| Crystal | Symmetry | Functional | Density of states at the Fermi energy [per eV per atom] |
|---|---|---|---|
| ScRuAl3 intermetallic | Pm-3m | DFT-r2SCAN | 0.28 |
| strontium palladium copper silicide Sr2Pd4CuSi3 | P-4m2 | DFT-r2SCAN | 0.48 |
| yttrium bismuth telluride Y5BiTe4 | Immm | r2SCAN+rVV10 | 0.52 |
| Ca3Au4In7 intermetallic | C2/m | DFT-r2SCAN | 0.36 |
| V7Mo | R-3m | DFT-r2SCAN | 1.27 |
| Pd2CuAu3 | Cmmm | DFT-r2SCAN | 0.37 |
| calcium iridium platinum germanide CaIrPtGe2 | P4/nmm | DFT-r2SCAN | 0.36 |
| V3FeRu2 intermetallic | P4/mmm | DFT-r2SCAN | 1.03 |
| YbZn11 | I41/amd | DFT-r2SCAN | 0.21 |
| Ca8Pd3Au2 intermetallic | Cmmm | DFT-r2SCAN | 0.39 |
| YGa2Sn2 intermetallic | Cmcm | DFT-r2SCAN | 0.39 |
| FeNi5Ir2 intermetallic | Pbam | DFT-r2SCAN | 0.91 |